compound  space group  system  method  surface energy [J/m²]  experiment
wurtzite MgO  P6_3mc, #186  (10-10) slab, 11.4 Å film  SevenNet-l3i5 (machine-learned potential)  1.24  MgO (Fm-3m): mean surface energy = 1 J/m² (298 K, in vacuum)